When Nd2Cu2O5 in Pbam is calculated with hybrid DFT (HSE06) (remark: 4f levels left out), the computed minimum direct band gap is 3.35 eV. We ran r2SCAN+rVV10 on monoclinic K3HoAc2Se6 in C2/m and found that its NN Ho–Se separation is 2.90 Å, its NN Ac–Se separation is 3.10 Å and its NN K–Se separation is 3.28 Å. We ran DFT (r2SCAN) on tetragonal RbNi(CN)2Br in I4/mmm and found that its magnetization M is 0.00 Bohr magnetons per atom. When rhombohedral Y2CTe in R-3m is calculated with DFT (r2SCAN), the ε_2^inter(0.5 eV) is 0.42, the ε_2^inter(0.75 eV) is 2.7, the ε_2^inter(1 eV) is 5.7, the ε_2^inter(1.25 eV) is 6.8, the ε_2^inter(1.5 eV) is 7.4 and the ε_2^inter(2 eV) is 9.4. We ran DFT (r2SCAN) on BiMgRh2O6 in R3 and found that its number of electrons in occupied 6s states per Bi atom is 1.7, its occupied Bi 6s band center relative to the Fermi level is -9.04 eV, its number of electrons in occupied 6p states per Bi atom is 1.2, its occupied Bi 6p band center relative to the Fermi level is -5.41 eV, its number of electrons in occupied 4d states per Rh atom is 7.2 and its occupied Rh 4d band center relative to the Fermi level is -2.97 eV. We ran r2SCAN+rVV10 on InSn2Bi in I-42d (remark: metallic, and in good metals electrons carry most of the heat) and found that its K/G is 2.43, its compressional wave velocity is 3.11 km/s, its sound velocity v_T (shear mode) is 1.60 km/s, its mean sound speed is 1.79 km/s, its Debye temperature is 160 K and its minimum lattice thermal conductivity is 0.32 W m-1 K-1. We ran r2SCAN shifted to the HSE06 gap on monoclinic ordered Cs0.5Rb0.5BiO2 in C2 and found that its optical absorption edge at 1 μm⁻¹ (direct transitions only) is 3.72 eV, its computed E_onset − E_g is 0.46 eV, its optical absorption edge at 10 μm⁻¹ (direct transitions only) is 4.22 eV, its α_dir(589 nm) is 0.00 per μm and its ideal solar cell efficiency for a 0.5 μm thick absorber with direct absorption only is 1.1 %. When cubic Hf2Ni21B6 in Fm-3m is calculated with DFT (r2SCAN), the shear modulus is 93.8 GPa, the elastic modulus is 250 GPa, the transverse contraction ratio is 0.33, the mass density is 9.55 g/cm3, the bulk modulus (K) is 246 GPa and the universal anisotropy factor A_U is 0.00. When hexagonal Ca6IrSb2 in P-62m is calculated with r2SCAN+rVV10, the electronic density of states N(E_F) with SO coupling is 0.32 per eV per atom. We ran DFT (r2SCAN) on orthorhombic nickel subsulphide in Cmcm and found that its B_0 is 138 GPa. We ran DFT (r2SCAN) on tetragonal TiPd6Au in P4/mmm and found that its C_abs/V of a small sphere in water (400–700 nm) is 9.8 μm²/μm³ and its C_abs/V of a small sphere in water (700–1350 nm) is 3.6 μm²/μm³. We ran r2SCAN+rVV10 on triclinic CdBiSb in P-1 and found that its NN Cd–Sb separation is 2.82 Å and its NN Cd–Bi separation is 2.94 Å.